DFT results

When a Zn atom (neighbours O at 2.06, 2.08, 2.26 and 2.31 Å; H at 1.67 Å; nearest metal Zn at 3.14 Å; 1.67 Å from the defect) at an O vacancy holding two H (charge 0; as two H on metals; the missing O was bonded to 2 In and 2 Zn; nearest metals Zn at 1.8 Å, Zn at 2.0 Å, In at 2.2 Å, Ga at 3.4 Å and Ga at 3.5 Å) in amorphous InGaZnO4 quenched at 270 K/ps is calculated with r2SCAN meta-GGA (remark: not checked against measurements; a learned potential made the glass; includes a lasting rearrangement of the glass; with the core hole its sign may differ), the initial-state Zn 1s core-level binding energy shift relative to the Zn average in the defect-free film is 0.50 eV and the ΔEB(Zn 1s, initial state) with respect to the same site in the defect-free cell is 0.45 eV. When a Zn atom (neighbours O at 1.95, 2.03, 2.03 and 2.06 Å; nearest metal In at 2.97 Å; 3.75 Å from the defect) at an O vacancy (charge +2; the missing O was bonded to 4 In; nearest metals In at 1.8 Å, In at 2.2 Å, In at 2.2 Å, In at 2.8 Å and In at 3.6 Å) in a-In–Ga–Zn–O with cation ratio In:Ga:Zn = 5:1:6 is calculated with r2SCAN meta-GGA (remark: not checked against measurements; a learned potential made the glass; includes a lasting rearrangement of the glass; without the cell's charged background, about 0.2 eV higher per unit of positive charge; with the core hole its sign may differ), the initial-state Zn 1s core-level binding energy shift relative to the Zn average in the defect-free film is 0.56 eV and the ΔEB(Zn 1s, initial state) with respect to the same site in the defect-free cell is 0.64 eV. We ran r2SCAN meta-GGA on a Zn atom (bonded to 4 O; to 5 O without the defect; 2.45 Å from the defect) at an O vacancy holding one H (charge -1; as H on metal; the missing O was bonded to 1 In and 3 Zn; nearest metals Ga at 1.5 Å, In at 1.8 Å, Zn at 2.5 Å, Zn at 2.6 Å and Zn at 3.3 Å) in a-In–Ga–Zn–O with cation ratio In:Ga:Zn = 1:1:4 (remark: not checked against measurements; a learned potential made the glass; metals trap two of the electrons, and in HSE06 such forms are almost never as stable as charge +1; without the cell's charged background, about 0.2 eV higher per unit of positive charge; with the core hole its sign may differ) and found that its initial-state Zn 1s core-level binding energy shift relative to the Zn average in the defect-free film is 0.07 eV and its ΔEB(Zn 1s, initial state) with respect to the same site in the defect-free cell is 0.36 eV. When a Zn atom (with a share of the trapped electrons; neighbours O at 1.96 and 2.01 Å; nearest metal Zn at 2.53 Å; 1.6 Å from the defect) at an O vacancy (charge 0; the missing O was bonded to 4 Zn; nearest metals Zn at 1.5 Å, Zn at 1.6 Å, Zn at 2.3 Å, Zn at 2.4 Å and Zn at 3.6 Å) in amorphous Ga-Zn-O with Ga:Zn = 1:5 is calculated with r2SCAN meta-GGA (remark: not checked against measurements; a learned potential made the glass; with the core hole its sign may differ), the initial-state Zn 1s core-level binding energy shift relative to the Zn average in the defect-free film is 1.37 eV and the ΔEB(Zn 1s, initial state) with respect to the same site in the defect-free cell is 0.26 eV. When a Zn atom (bonded to 4 O and 1 H; to 4 O without the defect; 2.22 Å from the defect) at an O vacancy holding one H (charge -1; as H on metal; the missing O was bonded to 2 Ga and 2 Zn; nearest metals Ga at 1.3 Å, Zn at 1.8 Å, Zn at 2.0 Å, Zn at 3.1 Å and Ga at 3.6 Å) in a-In–Ga–Zn–O with cation ratio In:Ga:Zn = 1:3:6 is calculated with r2SCAN meta-GGA (remark: not checked against measurements; a learned potential made the glass; metals trap two of the electrons, and in HSE06 such forms are almost never as stable as charge +1; includes a lasting rearrangement of the glass; without the cell's charged background, about 0.2 eV higher per unit of positive charge; with the core hole its sign may differ), the initial-state Zn 1s core-level binding energy shift relative to the Zn average in the defect-free film is -0.05 eV and the ΔEB(Zn 1s, initial state) with respect to the same site in the defect-free cell is -0.02 eV. When a Zn atom (bonded to 4 O; 2.61 Å from the defect) at interstitial H (charge -1; as a hydroxyl; nearest metals Zn at 2.0 Å, Zn at 2.2 Å, Zn at 2.6 Å, In at 2.6 Å and Zn at 2.7 Å) in amorphous In-Zn-O with In:Zn = 1:3 is calculated with r2SCAN meta-GGA (remark: not checked against measurements; a learned potential made the glass; it may ionize in a larger cell; metals trap two of the electrons, and in HSE06 such forms are almost never as stable as charge +1; without the cell's charged background, about 0.2 eV higher per unit of positive charge; with the core hole its sign may differ), the initial-state Zn 1s core-level binding energy shift relative to the Zn average in the defect-free film is -0.12 eV and the ΔEB(Zn 1s, initial state) with respect to the same site in the defect-free cell is 0.19 eV. We ran r2SCAN meta-GGA on a Zn atom (bonded to 4 O; 2.31 Å from the defect) at an O vacancy holding two H (charge +2; as one H on metal and a hydroxyl; the missing O was bonded to 2 In and 1 Zn; nearest metals In at 2.0 Å, In at 2.1 Å, Zn at 2.3 Å, In at 3.2 Å and Zn at 3.3 Å) in a-In–Ga–Zn–O with cation ratio In:Ga:Zn = 5:1:3 (remark: not checked against measurements; a learned potential made the glass; without the cell's charged background, about 0.2 eV higher per unit of positive charge; with the core hole its sign may differ) and found that its initial-state Zn 1s core-level binding energy shift relative to the Zn average in the defect-free film is -0.06 eV and its ΔEB(Zn 1s, initial state) with respect to the same site in the defect-free cell is 0.27 eV. We ran r2SCAN meta-GGA on a Zn atom (bonded to 4 O; 3.35 Å from the defect) at interstitial H (charge +1; as a hydroxyl; nearest metals Zn at 2.5 Å, Zn at 2.6 Å, Ga at 2.7 Å, In at 2.7 Å and In at 2.9 Å) in a-In–Ga–Zn–O with cation ratio In:Ga:Zn = 2:2:1 (remark: not checked against measurements; a learned potential made the glass; without the cell's charged background, about 0.2 eV higher per unit of positive charge; with the core hole its sign may differ) and found that its initial-state Zn 1s core-level binding energy shift relative to the Zn average in the defect-free film is 0.16 eV and its ΔEB(Zn 1s, initial state) with respect to the same site in the defect-free cell is 0.03 eV. We ran r2SCAN meta-GGA on a Zn atom (bonded to 4 O; 3.70 Å from the defect) at an O vacancy (charge +2; the missing O was bonded to 1 In, 1 Ga and 2 Zn; nearest metals Ga at 1.9 Å, In at 2.4 Å, Zn at 2.4 Å, Zn at 2.9 Å and Zn at 3.0 Å) in a-In–Ga–Zn–O with cation ratio In:Ga:Zn = 3:1:2 (remark: not checked against measurements; a learned potential made the glass; includes a lasting rearrangement of the glass; without the cell's charged background, about 0.2 eV higher per unit of positive charge; with the core hole its sign may differ) and found that its initial-state Zn 1s core-level binding energy shift relative to the Zn average in the defect-free film is 0.11 eV and its ΔEB(Zn 1s, initial state) with respect to the same site in the defect-free cell is 0.03 eV. We ran r2SCAN meta-GGA on a Zn atom (bonded to 4 O; 3.33 Å from the defect) at an O vacancy (charge +2; the missing O was bonded to 1 In, 1 Ga and 2 Zn; nearest metals Zn at 1.7 Å, In at 2.3 Å, Ga at 2.5 Å, Zn at 3.1 Å and Zn at 3.3 Å) in a-In–Ga–Zn–O with cation ratio In:Ga:Zn = 1:1:2 (remark: not checked against measurements; a learned potential made the glass; includes a lasting rearrangement of the glass; without the cell's charged background, about 0.2 eV higher per unit of positive charge; with the core hole its sign may differ) and found that its initial-state Zn 1s core-level binding energy shift relative to the Zn average in the defect-free film is 0.54 eV and its ΔEB(Zn 1s, initial state) with respect to the same site in the defect-free cell is -0.02 eV. When a Zn atom (bonded to 4 O; 3.72 Å from the defect) at an O vacancy (charge +2; the missing O was bonded to 4 Zn; nearest metals Zn at 2.2 Å, Zn at 2.6 Å, Zn at 3.0 Å, Ga at 3.1 Å and Zn at 3.2 Å) in amorphous Ga-Zn-O with Ga:Zn = 1:2 is calculated with r2SCAN meta-GGA (remark: not checked against measurements; a learned potential made the glass; without the cell's charged background, about 0.2 eV higher per unit of positive charge; with the core hole its sign may differ), the initial-state Zn 1s core-level binding energy shift relative to the Zn average in the defect-free film is -0.10 eV and the ΔEB(Zn 1s, initial state) with respect to the same site in the defect-free cell is -0.02 eV. When a Zn atom (bonded to 4 O; 2.51 Å from the defect) at interstitial H (charge +1; as a hydroxyl; nearest metals Zn at 2.5 Å, In at 2.6 Å, Ga at 2.6 Å, In at 2.7 Å and In at 3.0 Å) in a-In–Ga–Zn–O with cation ratio In:Ga:Zn = 4:1:1 is calculated with r2SCAN meta-GGA (remark: not checked against measurements; a learned potential made the glass; without the cell's charged background, about 0.2 eV higher per unit of positive charge; with the core hole its sign may differ), the initial-state Zn 1s core-level binding energy shift relative to the Zn average in the defect-free film is 0.14 eV and the ΔEB(Zn 1s, initial state) with respect to the same site in the defect-free cell is -0.04 eV.